Computed values

formula, space group, functional, result, observed
hexagonal LuBO₃ (lutetium borate), P6₃/mmc, r²SCAN, density 5.49 g/cm³; cohesive energy 6.98 eV/atom, LuBO3 (phase not stated): density = 6.9 g/cm³
ZrIBr, Pnma, HSE06, computed band gap 0.9 eV, -
trigonal CaNb₂O₆ (calcium metaniobate), P-3, HSE06, computed least direct gap 5.49 eV; density 4.45 g/cm³, CaNb2O6 (Pbcn): density = 4.76 g/cm³ (from XRD lattice parameters)
NaCl-type terbium bismuthide, -, PBEsol, "mean linear thermal expansion at 300 K in the full quasi-harmonic approximation by PBEsol 11.6 10⁻⁶/K; share of the other modes' expansion at 300 K that stiffening modes cancel, by PBEsol 0.0 %", linear thermal expansion coefficient = 9.8 10⁻⁶/K (300 K)
orthorhombic TiOBr (titanium oxybromide), Pmmn, HSE06+D3, computed band gap 2.1 eV, band gap = 1.65 eV (bulk)
ThSbTe, P4/nmm, "r²SCAN, for the best-conducting or the mean polarisation", energy of the lowest plasmon for the best-conducting or the mean polarisation 16.09 eV, -
SbBr3, P63, HSE06, computed least direct gap 3.67 eV, -
NaInGeTe4, I-4, PBEsol, volume 34 Å³/atom, -